1. intermetallic CaPdAuGa2 (P4/nmm), (100) surface plane, 4.2 Å thick film: r2SCAN+rVV10 (remark: doubtful) density of states within about 0.2 eV of the Fermi level 0.315 states/eV per atom
2. PuB12 (Fm-3m), (001) surface, 7.4 Å film: GGA-PBEsol density of states within about 0.2 eV of the Fermi level 0.457 states/eV per atom, spin polarisation near the Fermi level 12.17 %, largest spin moment on one atom 4.232 μB
3. barium platinum silicide (Ba2PtSi) (R3m): BEEF-vdW density of states within about 0.2 eV of the Fermi level 0.702 states/eV per atom, mean Fermi velocity 2.787 10⁵ m/s
4. Co3Si (I4/mmm), (100) surface, 7.1 Å film: optB86b-vdW density of states within about 0.2 eV of the Fermi level 1.408 states/eV per atom, spin polarisation near the Fermi level -58.48 %, largest spin moment on one atom 1.703 μB
5. WCrO4 (Cmmm), (010) surface, 6.7 Å film: PBEsol+SOC (remark: not the ground state) density of states within about 0.2 eV of the Fermi level 0.438 states/eV per atom, largest spin moment on one atom 3.096 μB, largest orbital moment on one atom, in size 0.043 μB
6. intermetallic BaSr8Ca4 (I4/m), (100) surface plane, 22.1 Å thick film: SOGGA density of states within about 0.2 eV of the Fermi level 1.376 states/eV per atom
7. Ca2O2Cl3 (C2/m), (010) surface plane, 4.0 Å thick film: r²SCAN density of states within about 0.2 eV of the Fermi level 0.780 states/eV per atom
8. titanium vanadium oxide (TiVO4) (Pmc21), (010) surface plane, 8.7 Å thick film: GGA-PBEsol density of states within about 0.2 eV of the Fermi level 0.201 states/eV per atom, spin polarisation near the Fermi level 98.11 %, largest spin moment on one atom 0.762 μB
9. LaAg4Al2 (I4/mmm): GGA-PBEsol density of states within about 0.2 eV of the Fermi level 0.397 states/eV per atom, shear modulus (Hill average) 36.04 GPa, Young's modulus (Hill average) 96.38 GPa, elastic constant C11 157.7 GPa, elastic constant C12 84.74 GPa, elastic constant C13 52.23 GPa
10. intermetallic MgLa2Co2 (Immm), (010) surface plane, 11.4 Å thick film: HSE density of states within about 0.2 eV of the Fermi level 0.524 states/eV per atom
11. intermetallic TiTa4W5 (P4/mmm), (101) surface plane, 9.4 Å thick film: vdW-DF-cx density of states within about 0.2 eV of the Fermi level 0.845 states/eV per atom
12. intermetallic LaAu2ZnGa2 (P-3m1): GGA-PBEsol density of states within about 0.2 eV of the Fermi level 0.467 states/eV per atom
13. intermetallic Nb3WMo2 (Cm): r²SCAN density of states within about 0.2 eV of the Fermi level 0.596 states/eV per atom
14. CrIr2Pd (R-3m), (11-20) surface, 4.0 Å film: HSE density of states within about 0.2 eV of the Fermi level 0.477 states/eV per atom
15. ZrPd2In (Fm-3m), (110) surface, 6.9 Å film: r²SCAN (remark: doubtful: the k-mesh, or the interpolation on it, may be too coarse) density of states within about 0.2 eV of the Fermi level 0.512 states/eV per atom
16. Ti3WCo2 (P4/mmm): GGA-PBEsol density of states within about 0.2 eV of the Fermi level 0.884 states/eV per atom, shear modulus (Hill average) 58.65 GPa, Young's modulus (Hill average) 159.9 GPa, elastic constant C11 260.4 GPa, elastic constant C12 203.8 GPa, elastic constant C13 129.5 GPa
17. intermetallic Au8Sn (I4/mmm): GGA-PBEsol density of states within about 0.2 eV of the Fermi level 0.316 states/eV per atom
18. Mo2SiGe3 (Cm): r²SCAN density of states within about 0.2 eV of the Fermi level 0.115 states/eV per atom
19. intermetallic Mo2Pd3, film with its surfaces parallel to the (001) planes, approx. thickness: 10 Å, orientation: {100} (parent cubic basis), substitution: Ni for outermost Pd: LDA density of states within about 0.2 eV of the Fermi level 1.099 states/eV per atom
20. intermetallic SrLa2Ag (P4mm), (110) surface plane, 5.3 Å thick film: r2SCAN+D3(BJ)-ATM+SOC density of states within about 0.2 eV of the Fermi level 1.041 states/eV per atom
21. CaIn2SnBi2 (Pmc21), (010) surface, 10.7 Å film: N12 density of states within about 0.2 eV of the Fermi level 0.385 states/eV per atom
22. barium ruthenium iridium germanide (BaRuIrGe2) (I-4m2), (100) surface plane, 8.5 Å thick film: GGA-PBEsol (remark: doubtful) density of states within about 0.2 eV of the Fermi level 0.634 states/eV per atom
23. ordered HfS0.5Te1.5 (C2/m), atomically thin sheet, layer count 2: LDA density of states within about 0.2 eV of the Fermi level 0.205 states/eV per atom
24. Sc2AsS (R-3m): MS1 density of states within about 0.2 eV of the Fermi level 0.356 states/eV per atom, mean Fermi velocity 6.496 10⁵ m/s
25. intermetallic ZrAuCu (P-6m2): r2SCAN+SOC density of states within about 0.2 eV of the Fermi level 0.574 states/eV per atom, mean Fermi velocity 4.625 10⁵ m/s
26. intermetallic IrSn4, film with its surfaces parallel to the (100) planes, around 13 angstroms thick, outermost tin swapped out for germanium: MVS density of states within about 0.2 eV of the Fermi level 0.365 states/eV per atom
27. intermetallic Au2In2Bi (Cmc21), (100) surface plane, 6.4 Å thick film: HISS (remark: doubtful) density of states within about 0.2 eV of the Fermi level 0.236 states/eV per atom
28. intermetallic Rh3Pt (I4/mmm): LDA density of states within about 0.2 eV of the Fermi level 1.497 states/eV per atom, mean Fermi velocity 4.194 10⁵ m/s
29. titanium germanide (Ti2Ge) (I4/mcm), (101) surface plane, 7.8 Å thick film: GGA-PBEsol density of states within about 0.2 eV of the Fermi level 0.972 states/eV per atom
30. Pd8GaTe2 (P-1), (001) surface, 12.7 Å film: r²SCAN density of states within about 0.2 eV of the Fermi level 0.430 states/eV per atom
31. intermetallic Ir3Rh (I4/mmm), (100) surface plane, 7.6 Å thick film: r2SCAN+rVV10 density of states within about 0.2 eV of the Fermi level 1.497 states/eV per atom
32. intermetallic Y3Ru2Au (P4/mmm), (110) surface plane, 7.2 Å thick film: r2SCAN+D3(BJ)+SOC density of states within about 0.2 eV of the Fermi level 0.983 states/eV per atom